- monoclinic hafnia in P2$_{1}$/c, S-Zr pair (S$_{\mathrm{O}}$–Zr$_{\mathrm{Hf}}$), in its lowest form at each charge: HSE (remark: the supercell may bias an open shell's anisotropy; its two charges lie on unlike sites or axes; not checked against measurements) Fermi level above E$_{V}$ at which the stable charge state changes between 0 and -1, for a hydrostatic volume change of -1.5% 5.347 eV, Fermi level above E$_{V}$ at which the stable charge state changes between 0 and -1, for a hydrostatic volume change of +1.5% 5.250 eV, (0/-1) charge transition level above the VBM at -2% biaxial strain in the (001) plane 5.381 eV, (0/-1) charge transition level above the VBM at +2% biaxial strain in the (001) plane 5.225 eV, CTL (0/-1) referenced to the valence band edge at -1% strain, uniaxial loading along [100] 5.344 eV, CTL (0/-1) referenced to the valence band edge at +1% strain, uniaxial loading along [100] 5.236 eV
- Si(111) (top Si atoms each bonded to one OH) after replacing 7.8 OH/nm² with Cl, removal of one surface atom as SiCl2(g), 1.15 nm² cell: HSE06//r2SCAN+rVV10 (remark: not checked against measurements; an upper bound) E$_{rem}$, lowest value among the sites found, any ligands sourced from the surface 5.54 eV
- V$_{3}$Si in the amorphous state, melt-quenched, begun with parallel moments, atoms at rest, two spin channels in parallel: LDA + Kubo-Greenwood on PBEsol geometries (remark: the same calculation in PBEsol missed its lab check on glasses; spin mixing could raise it; a learned potential made the glass) residual resistivity ρ$_{0}$ 152 μΩ-cm
- bare MgO(100), C atom (in C4F5; bonded to 2 C and F; C-C 1.37 to 1.40 Å, C-F 1.42 Å) of reacted hexafluorobutadiene (split into C4F5 (on Mg and O) and F (on Mg)), coverage 0.71 per nm²: PBEsol ΔSCF on r2SCAN+rVV10 geometries (remark: not checked against measurements; other products may be lower) C 1s XPS binding-energy shift vs. the C with 2 C and F neighbors in gas-phase C$_{4}$F$_{6}$ -3.19 eV